Simulation summary

r²SCAN+rVV10 predicts that sodium silver antimonide (NaAg2Sb) (space group I-42d, tetragonal) has a formation energy of 0.08 eV per atom.